Simulation summary

We ran r²SCAN+rVV10 on a (100) slab of Ni7Al (space group #139) (film thickness 7.0 Å) and found that its average DOS within approximately ±0.2 eV of the Fermi level is 1.027 states/eV per atom, its near-E_F spin polarization is -64.52 % and its largest local magnetic moment (spin contribution) is 0.808 μB.